PBEsol run on superlattice of alternating (111) layers of perovskite CaTiO3 and CaZrO3, 3 and 1 cation planes in turn, stress-free, space group P21/c, pseudocubic axes a ≤ b ≤ c, single domain at 0 K and fixed strain (remark: the same calculation in r2SCAN+rVV10 missed its lab check; r2SCAN+rVV10 overestimates undoped CaTiO3's permittivity) finished: smallest principal value of the zero-frequency dielectric tensor = 133, intermediate principal component of the diagonalized static dielectric tensor = 177, largest principal zero-frequency dielectric constant = 191
r²SCAN run on CdTe, complex of F on the Te site and a Cd monovacancy (F_Te–V_Cd), charge +1, Cs symmetry, local vibrational mode: the 2nd highest of 2 found about its light atoms (remark: the structure may be metastable in r2SCAN) finished: fraction of the mode's kinetic energy localized on the defect's F atom = 0.66, greater of the fractional contributions to the mode kinetic energy from the 2 Cd neighbours 2.19 Å away from the F of the defect = 0.17, squared amplitude of the normalised mass-weighted eigenvector on a Cd atom 2.19 Å from the defect F, smaller of 2 such values = 0.17, vibration angle of the defect's F atom from a ⟨100⟩ direction = 2 deg
PBEsol on r²SCAN+rVV10 geometries run on unsupported (111) thin film of fluorite-structured CeO2 (Fm-3m) with 5 cation layers, with 2 × (O added as a peroxide) on each face per 51 Å² cell (remark: not checked against measurements) finished: surface formation energy (mean of both faces, relative to the crystal and free O2 at 0 K) = 0.94 J/m^2, energy relative to bulk fluorite (cubic, Fm-3m) and molecular O2 at 0 K = 299.7 meV per cation, adsorption energy per O atom as peroxide, relative to the bare film and O2 (negative if favorable) = 0.183 eV, absolute vacuum-level difference between the two surfaces = 0.00 eV
harmonic transition-state theory on RPBE//rev-vdW-DF2 run on the reaction RhCl(CO)2* → Rh(CO)2* + Cl* on Rh(211) precovered with 7.5 CH3 per nm², 1.07 nm² cell (remark: the barrier may be too high, as the path starts above the reactants' lowest state; the saddle has no imaginary mode on a rigid slab; may be too fast, as any rise to the separated fragments isn't counted) finished: log10(reaction probability per collision from the gas) at 300 °C, site blocking by the layer ignored = -18.0
PBEsol run on ZrO2 in the centrosymmetric, antipolar orthorhombic Pbca structure, clamped to the polar phase's (011) plane at +3% biaxial strain, in its own lowest orientation (remark: not checked against measurements) finished: ΔE relative to the polar Pca2_1 film = 7.9 meV per formula unit
PBE0-D3(BJ)//ωB97X-D3(BJ) run on gas-phase ion-pair formation e⁻ + RhCp(NCMe) → Rh(NCMe)⁺ (rearranged) + Cp⁻ + e⁻, NCMe: acetonitrile (remark: not checked against measurements) finished: minimum energy thermochemically required for the reaction at 0 K = 7.94 eV
r²SCAN ΔSCF on r²SCAN+rVV10 geometries run on a-HfO2 (6.7 F/nm²), Cl atom (bonded to Al, and to Hf of the surface; one of 2 alike) of intact adsorbed AlCl3, coverage 0.84 per nm² (remark: not checked against measurements; one small patch, and a learned potential made the glass; the surface is metastable, as it has a lower form) finished: chemical shift ΔEb of the chlorine 2p3/2 binding energy relative to chlorine bonded to aluminum in AlCl3 vapour = -0.52 eV, Cl 2p3/2 CLS in the initial-state approximation, relative to Cl bonded to Al in isolated AlCl3 molecules = 0.69 eV, final-state contribution to the Cl 2p3/2 core-level shift relative to Cl bonded to Al in gas-phase AlCl3 = -1.21 eV
harmonic transition-state theory on r²SCAN+rVV10//rev-vdW-DF2 run on reaction Ta(N(CH3)2)2* → Ta(N(CH3)2)* + N(CH3)2* on Al-terminated Al3Ta(110) precovered with 17.2 Al per nm², 1.4 nm² cell (remark: the same calculation in rev-vdW-DF2 missed its lab check on clean surfaces' barriers; the surface itself rearranges; an adsorbed state may be short-lived; a lower path, on which other bonds change too, may exist) finished: log10 of the reverse rate constant in s⁻¹ at 300 °C, per site at unit coverages = 2.6